[ωB97X-D3(BJ)] gaseous NFBr2⁻, doublet, much stretched, anion of: dibromofluoroamine: zero-point vibrational energy = 0.139 eV